DFT results

| formula | space group | system | functional | remark | result |
|---|---|---|---|---|---|
| amorphous In-Ga-Zn oxide (In:Ga:Zn = 5:1:6) | - | Zn atom (neighbours O at 1.83, 1.90 and 1.91 Å; nearest metal Ga at 2.82 Å; 2.56 Å from the defect) at an O vacancy (charge +2; the missing O was bonded to 4 Zn; nearest metals Zn at 2.5 Å, Zn at 2.6 Å, Zn at 2.6 Å, Zn at 2.9 Å and Zn at 3.0 Å) | LAK ΔSCF on r2SCAN geometries | not checked against measurements; a learned potential made the glass; without the cell's charged background, about 0.2 eV higher per unit of positive charge | XPS chemical shift ΔE_b of the Zn 2p level relative to its mean in the defect-free film 0.59 eV |
| amorphous mixed oxide of indium, gallium and zinc in the atomic proportions 1:4:1 | - | Zn atom (neighbours O at 1.88, 1.89, 2.06 and 2.49 Å; nearest metal Ga at 2.92 Å; 2.95 Å from the defect) at interstitial H (charge +1; as a hydroxyl; nearest metals Ga at 2.3 Å, Ga at 2.6 Å, In at 2.7 Å, Zn at 3.0 Å and Ga at 3.2 Å) | HSE06 ΔSCF on r2SCAN geometries | not checked against measurements; a learned potential made the glass; without the cell's charged background, about 0.2 eV higher per unit of positive charge | XPS chemical shift ΔE_b of the Zn 2p level relative to its mean in the defect-free film 0.99 eV |
| amorphous In-Ga-Zn oxide (In:Ga:Zn = 1:1:2) | - | Zn atom (neighbours O at 1.90, 1.94 and 2.05 Å; H at 1.68 Å; nearest metal Zn at 2.74 Å; 1.68 Å from the defect) at an O vacancy holding two H (charge +2; as one H on metal and a hydroxyl; the missing O was bonded to 1 In, 1 Ga and 2 Zn; nearest metals Zn at 2.0 Å, Zn at 2.0 Å, In at 2.2 Å, Ga at 2.4 Å and Zn at 3.4 Å) | LAK ΔSCF on r2SCAN geometries | not checked against measurements; a learned potential made the glass; without the cell's charged background, about 0.2 eV higher per unit of positive charge | XPS chemical shift ΔE_b of the Zn 2p level relative to its mean in the defect-free film 0.46 eV |
| amorphous InGaZnO4 (cooled at 270 K/ps) | - | nearest metal to an H on metal at an O vacancy holding one H (charge -1; with two electrons trapped on metals) | r2SCAN ΔSCF | not checked against measurements; a learned potential made the glass; without the cell's charged background, about 0.2 eV higher per unit of positive charge; most sites may ionize in a larger cell; most sites include a lasting rearrangement of the glass; most sites are probably less stable than at charge +1 | mean shift in Zn 2p core-electron binding energy (ΔCEBE) across 9 sites where the atom is zinc, measured from that element's average in the defect-free film 0.25 eV; Zn 2p BE shift vs. the defect-free film's Zn mean (lowest of 9 Zn sites) 0.01 eV; Zn 2p core-level binding energy shift relative to the Zn average in the defect-free film (maximum over 9 sites where the atom is Zn) 0.67 eV |
| amorphous mixed oxide of indium, gallium and zinc in the atomic proportions 3:2:1 | - | Zn atom (neighbours O at 1.85, 1.92 and 1.94 Å; nearest metal Ga at 2.90 Å; 2.46 Å from the defect) at an O vacancy (charge +2; the missing O was bonded to 3 In and 1 Zn; nearest metals In at 2.3 Å, In at 2.3 Å, Zn at 2.5 Å, In at 2.5 Å and Ga at 3.4 Å) | LAK ΔSCF on r2SCAN geometries | not checked against measurements; a learned potential made the glass; includes a lasting rearrangement of the glass; without the cell's charged background, about 0.2 eV higher per unit of positive charge | XPS chemical shift ΔE_b of the Zn 2p level relative to its mean in the defect-free film 0.63 eV |
| amorphous In-Zn oxide (In:Zn = 1:3) | - | Zn atom (neighbours O at 1.87, 1.92, 2.03 and 2.48 Å; nearest metal In at 2.77 Å; 2.54 Å from the defect) at an O vacancy (charge +2; the missing O was bonded to 4 Zn; nearest metals Zn at 2.2 Å, Zn at 2.4 Å, Zn at 2.5 Å, Zn at 2.8 Å and Zn at 3.5 Å) | LAK ΔSCF on r2SCAN geometries | not checked against measurements; a learned potential made the glass; without the cell's charged background, about 0.2 eV higher per unit of positive charge | XPS chemical shift ΔE_b of the Zn 2p level relative to its mean in the defect-free film 0.78 eV |
| amorphous mixed oxide of indium, gallium and zinc in the atomic proportions 2:3:1 | - | Zn atom (with a share of the trapped electrons; neighbours O at 1.95, 1.96 and 2.34 Å; nearest metal In at 2.53 Å; 0.93 Å from the defect) at an O vacancy with one H 2.9 Å away (charge -1; as H on metal; the missing O was bonded to 2 In and 2 Ga; the metals nearest to the vacant site are Zn at 0.9 Å, In at 2.2 Å, In at 2.4 Å, Ga at 2.6 Å and Zn at 3.4 Å) | LAK ΔSCF on r2SCAN geometries | not checked against measurements; a learned potential made the glass; metals trap two of the electrons, and in HSE06 such forms are almost never as stable as charge +1; without the cell's charged background, about 0.2 eV higher per unit of positive charge | XPS chemical shift ΔE_b of the Zn 2p level relative to its mean in the defect-free film 0.27 eV |
| a-GaZnO (Ga:Zn = 1:1) | - | Zn atom (neighbours O at 1.92, 2.06 and 2.19 Å; H at 1.65 Å; nearest metal Ga at 2.68 Å; 1.65 Å from the defect) at an O vacancy with one H 2.8 Å away (charge -1; as H on metal; the missing O was bonded to 2 Ga and 1 Zn; the metals nearest to the vacant site are Ga at 1.5 Å, Zn at 1.9 Å, Ga at 2.1 Å, Zn at 3.3 Å and Ga at 3.4 Å) | r2SCAN ΔSCF | not checked against measurements; a learned potential made the glass; metals trap two of the electrons; without the cell's charged background, about 0.2 eV higher per unit of positive charge | XPS chemical shift ΔE_b of the Zn 2p level relative to its mean in the defect-free film 0.34 eV |
| a-GaZnO (Ga:Zn = 5:1) | - | Zn atom (with a share of the trapped electrons; neighbours O at 1.96, 2.01 and 2.04 Å; nearest metal Ga at 2.54 Å; 2.29 Å from the defect) at interstitial H (charge -1; as a hydroxyl; nearest metals Zn at 2.3 Å, Ga at 2.3 Å, Ga at 2.4 Å, Ga at 2.7 Å and Ga at 3.0 Å) | r2SCAN ΔSCF | not checked against measurements; a learned potential made the glass; metals trap two of the electrons; includes a lasting rearrangement of the glass; without the cell's charged background, about 0.2 eV higher per unit of positive charge | XPS chemical shift ΔE_b of the Zn 2p level relative to its mean in the defect-free film -0.33 eV |
| a-GaZnO (Ga:Zn = 1:5) | - | Zn atom (with a share of the trapped electrons; neighbours O at 1.79, 1.83 and 2.50 Å; nearest metal Zn at 2.81 Å; 2.21 Å from the defect) at an O vacancy (charge 0; the missing O was bonded to 1 Ga and 2 Zn; nearest metals Ga at 1.5 Å, Zn at 1.5 Å, Zn at 2.2 Å, Zn at 3.2 Å and Zn at 3.6 Å) | HSE06 ΔSCF on r2SCAN geometries | not checked against measurements; a learned potential made the glass | XPS chemical shift ΔE_b of the Zn 2p level relative to its mean in the defect-free film 0.64 eV |
| amorphous mixed oxide of indium, gallium and zinc in the atomic proportions 1:1:4 | - | Zn atom (neighbours O at 1.92, 1.93, 2.00 and 2.08 Å; nearest metal Zn at 2.96 Å; 2.37 Å from the defect) at interstitial H (charge +1; as a hydroxyl; nearest metals Zn at 2.4 Å, Ga at 2.4 Å, Zn at 2.6 Å, In at 2.7 Å and Ga at 2.8 Å) | r2SCAN ΔSCF | not checked against measurements; a learned potential made the glass; includes a lasting rearrangement of the glass; without the cell's charged background, about 0.2 eV higher per unit of positive charge | XPS chemical shift ΔE_b of the Zn 2p level relative to its mean in the defect-free film 0.59 eV |
| zinc-blende ZnS | F-43m | Cu dopant on a Zn site, charge -1, atom: Zn with 4 S at 2.30 to 2.35 Å, 3.8 Å from the defect | HSE06 ΔSCF on r2SCAN geometries | such values missed their lab check, which had only other elements | Zn 2p XPS chemical shift relative to the defect-free host -0.48 eV |
| a-InZnO (In:Zn = 1:2) | - | Zn atom (neighbours O at 1.88, 1.92, 2.03 and 2.06 Å; nearest metal Zn at 2.82 Å; 2.57 Å from the defect) at interstitial H (charge +1; as a hydroxyl; nearest metals Zn at 2.3 Å, Zn at 2.4 Å, In at 2.5 Å, Zn at 2.5 Å and Zn at 2.6 Å) | r2SCAN ΔSCF | not checked against measurements; a learned potential made the glass; without the cell's charged background, about 0.2 eV higher per unit of positive charge | XPS chemical shift ΔE_b of the Zn 2p level relative to its mean in the defect-free film 0.26 eV |
| a-SiO2 on a-InGaZnO4 | - | Zn atom (bonded to 4 O at 1.92 to 2.21 Å; 2.6 Å from the defect's centre; 6.2 Å into the amorphous InGaZnO4 from the interface) at an O vacancy with added F (charge +1; 6.4 Å into the amorphous InGaZnO4 from the interface) in a stack | PBEsol ΔSCF on HSE06 geometries | atoms' shifts narrowly missed their lab check; one small model of the interface | defect-induced shift in the Zn 2p binding energy of the same atom 0.59 eV; Zn 2p core-level shift in the initial-state approximation, with respect to the same atom in the absence of the defect 0.58 eV; Zn 2p chemical shift due to final-state effects, relative to the same atom in the defect-free system 0.01 eV |
| 3C-gallium phosphide | - | N dopant on a P site adjacent to a Zn dopant on a Ga site, charge -1, atom: Zn with 1 N at 2.13 Å and 3 P at 2.41 Å, part of the defect | r2SCAN ΔSCF | such values missed their lab check, which had only other elements; one k-point can split like atoms by about 0.3 eV | Zn 2p XPS chemical shift vs. Zn on the Ga site (q = -1) 0.13 eV; Zn 2p initial-state CLS vs. Zn_Ga (q = -1) -0.20 eV; final-state screening term in ΔE_B(Zn 2p) relative to Zn_Ga(q = -1) 0.33 eV |
| amorphous mixed oxide of indium, gallium and zinc in the atomic proportions 2:1:3 | - | Zn atom (neighbours O at 1.96, 2.11, 2.15, 2.18 and 2.18 Å; nearest metal Ga at 2.84 Å; 2.64 Å from the defect) at interstitial H (charge +1; as a hydroxyl; nearest metals Zn at 2.4 Å, Ga at 2.4 Å, In at 2.4 Å, Zn at 2.6 Å and In at 2.7 Å) | r2SCAN ΔSCF | not checked against measurements; a learned potential made the glass; includes a lasting rearrangement of the glass; without the cell's charged background, about 0.2 eV higher per unit of positive charge | XPS chemical shift ΔE_b of the Zn 2p level relative to its mean in the defect-free film 0.37 eV |